Calculated properties

With r²SCAN, we obtain for a neutral niobium vacancy (site 2 of 3) in Nb<sub>5</sub>Zr<sub>2</sub>C<sub>3</sub> (R-3m, rhombohedral) (40-atom simulation cell, with respect to the elemental phases) a formation enthalpy of 3.28 eV.
With r2SCAN+D3(BJ), we obtain for a neutral copper interstitial in Mo<sub>2</sub>S<sub>3</sub>Se (Pmc2<sub>1</sub>, orthorhombic) (24-atom simulation cell, with respect to the elemental phases) a formation enthalpy of 1.16 eV.
Calculations on a neutral Nb vacancy in Be12Nb (I4/mmm) (52-atom cell, Nb-rich) with HSE06 (remark: doubtful: it includes the strain energy of another functional's geometry) yield a formation enthalpy of 4.20 eV.
Calculations on neutral antisite copper on the hafnium sublattice in ZnCuHf (P-6m2, hexagonal) (36-atom simulation cell, with respect to the elemental phases) with r²SCAN yield a formation enthalpy of 1.27 eV.
Calculations on neutral antisite silver on the phosphorus sublattice in Cd<sub>3</sub>AgPS<sub>6</sub> (Cc, monoclinic) (44-atom simulation cell, with respect to the elemental phases) with WC (remark: doubtful: it includes the strain energy of another functional's geometry) yield a formation enthalpy of 3.06 eV.
Calculations on a neutral sulfur vacancy in a sheet of In<sub>2</sub>S<sub>2</sub>Se (35-atom simulation cell, with respect to the elemental phases) with BEEF-vdW (remark: doubtful: it includes the strain energy of another functional's geometry) yield a formation enthalpy of 1.59 eV.
With r²SCAN, we obtain for a neutral Pt vacancy (next to 4 Cr and 8 Pt) in YCrPt6 (P4/mmm) (32-atom cell, from the pure elements) a formation enthalpy of 1.83 eV.
With OFR2, we obtain for a neutral cobalt vacancy in Al<sub>4</sub>NiCoRu<sub>2</sub> (P4/mmm, tetragonal) (32-atom simulation cell, with respect to the elemental phases) (remark: doubtful: it includes the strain energy of another functional's geometry) a formation enthalpy of 1.99 eV.
Calculations on a neutral iridium vacancy (site 2 of 3) in Ga<sub>3</sub>ZnIr<sub>4</sub>Ca<sub>2</sub> (P-4m2, tetragonal) (40-atom simulation cell, with respect to the elemental phases) with PET-MAD-S 1.6 (machine-learned potential) yield a formation enthalpy of 1.03 eV.
With r²SCAN, we obtain for a neutral silicon vacancy (next to 5 Si, 2 Ti, 2 W and 1 Zr) in W<sub>2</sub>TiZrSi<sub>8</sub> (C222, orthorhombic) (24-atom simulation cell, with respect to the elemental phases) a formation enthalpy of 1.53 eV.
With MACE-MPA-0 (machine-learned potential), we obtain for a neutral Ti vacancy in Ti2N (P-3m1) (27-atom cell, N-rich) a formation enthalpy of 1.64 eV.
Calculations on neutral interstitial iridium in Ir<sub>2</sub>Zr<sub>2</sub>La (I4/mmm, tetragonal) (25-atom simulation cell, with respect to the elemental phases) with r2SCAN-L (remark: doubtful: it includes the strain energy of another functional's geometry) yield a formation enthalpy of -0.15 eV.
Calculations on a neutral tin vacancy in SnNiNb (P6<sub>3</sub>/mmc, hexagonal) (36-atom simulation cell, with respect to the elemental phases) with r2SCAN+rVV10 yield a formation enthalpy of 2.69 eV.
With BLYP, we obtain for a neutral O vacancy (site 1 of 3) in a sheet of As2O3 (20-atom cell, O-rich) (remark: doubtful: it includes the strain energy of another functional's geometry) a formation enthalpy of 2.64 eV.
With r2SCAN+rVV10, we obtain for a neutral selenium vacancy (next to 3 Cr and 1 Cu) in Cr<sub>5</sub>CuSe<sub>8</sub> (I-4m2, tetragonal) (28-atom simulation cell, with respect to the elemental phases) (remark: doubtful: it includes the strain energy of another functional's geometry) a formation enthalpy of 2.59 eV.
Calculations on a neutral Sn interstitial in Nb4B2SnP (P-6m2) (32-atom cell, from the pure elements) with SOGGA (remark: doubtful: it includes the strain energy of another functional's geometry) yield a formation enthalpy of 6.03 eV.